When LaRhGa2Si in Imm2 is calculated with r2SCAN meta-GGA (remark: metallic, and in good metals electrons carry most of the heat), the bulk-to-shear modulus ratio is 2.65, the longitudinal acoustic velocity is 4.74 km/s, the shear sound velocity is 2.37 km/s, the vm is 2.66 km/s, the Debye temperature TD is 299 K and the lower limit of lattice thermal conductivity is 0.75 W m-1 K-1. We ran r2SCAN meta-GGA on Sr2Ir4ZnSb3 in P-4m2 (remark: metallic, and in good metals electrons carry most of the heat) and found that its bulk-to-shear modulus ratio is 3.35, its longitudinal acoustic velocity is 4.01 km/s, its shear sound velocity is 1.85 km/s, its vm is 2.09 km/s, its Debye temperature TD is 225 K and its lower limit of lattice thermal conductivity is 0.56 W m-1 K-1. When Ba3AlN3 in P21/c is calculated with r2SCAN meta-GGA, the bulk-to-shear modulus ratio is 2.55, the longitudinal acoustic velocity is 4.09 km/s, the shear sound velocity is 2.07 km/s, the vm is 2.32 km/s, the Debye temperature TD is 256 K and the lower limit of lattice thermal conductivity is 0.63 W m-1 K-1. We ran r2SCAN+rVV10 on K2CuVSe4 in Fddd and found that its bulk-to-shear modulus ratio is 2.14, its longitudinal acoustic velocity is 3.16 km/s, its shear sound velocity is 1.70 km/s, its vm is 1.89 km/s, its Debye temperature TD is 189 K and its lower limit of lattice thermal conductivity is 0.41 W m-1 K-1. We ran r2SCAN meta-GGA on Nb3Mn5Co3Al in P3m1 (remark: metallic, and in good metals electrons carry most of the heat) and found that its bulk-to-shear modulus ratio is 1.55, its longitudinal acoustic velocity is 5.79 km/s, its shear sound velocity is 3.41 km/s, its vm is 3.78 km/s, its Debye temperature TD is 475 K and its lower limit of lattice thermal conductivity is 1.3 W m-1 K-1. When C10H15LiO2S in P-1 is calculated with r2SCAN+rVV10, the bulk-to-shear modulus ratio is 2.72, the longitudinal acoustic velocity is 3.47 km/s, the shear sound velocity is 1.72 km/s, the vm is 1.94 km/s, the Debye temperature TD is 277 K and the lower limit of lattice thermal conductivity is 0.89 W m-1 K-1. We ran r2SCAN meta-GGA on bismuth oxyfluoride (BiOF) in Pnma and found that its bulk-to-shear modulus ratio is 1.68, its longitudinal acoustic velocity is 3.24 km/s, its shear sound velocity is 1.87 km/s, its vm is 2.08 km/s, its Debye temperature TD is 251 K and its lower limit of lattice thermal conductivity is 0.64 W m-1 K-1. We ran r2SCAN+rVV10 on C26H30Cl2F2N4O2Pd in P-1 and found that its bulk-to-shear modulus ratio is 2.12, its longitudinal acoustic velocity is 3.50 km/s, its shear sound velocity is 1.88 km/s, its vm is 2.10 km/s, its Debye temperature TD is 298 K and its lower limit of lattice thermal conductivity is 0.92 W m-1 K-1. When SrMnPtO6 in P312 is calculated with r2SCAN meta-GGA, the bulk-to-shear modulus ratio is 2.41, the longitudinal acoustic velocity is 5.24 km/s, the shear sound velocity is 2.71 km/s, the vm is 3.03 km/s, the Debye temperature TD is 381 K and the lower limit of lattice thermal conductivity is 1.1 W m-1 K-1. We ran r2SCAN meta-GGA on ZnIrAsO6 in P-31c and found that its bulk-to-shear modulus ratio is 2.38, its longitudinal acoustic velocity is 5.76 km/s, its shear sound velocity is 2.99 km/s, its vm is 3.35 km/s, its Debye temperature TD is 455 K and its lower limit of lattice thermal conductivity is 1.4 W m-1 K-1. When FeNi4Rh in Amm2 is calculated with r2SCAN meta-GGA (remark: metallic, and in good metals electrons carry most of the heat), the bulk-to-shear modulus ratio is 2.56, the longitudinal acoustic velocity is 5.92 km/s, the shear sound velocity is 3.00 km/s, the vm is 3.36 km/s, the Debye temperature TD is 445 K and the lower limit of lattice thermal conductivity is 1.3 W m-1 K-1. We ran r2SCAN+rVV10 on MgCdTe2 in P3m1 and found that its bulk-to-shear modulus ratio is 3.14, its longitudinal acoustic velocity is 3.46 km/s, its shear sound velocity is 1.64 km/s, its vm is 1.84 km/s, its Debye temperature TD is 169 K and its lower limit of lattice thermal conductivity is 0.36 W m-1 K-1.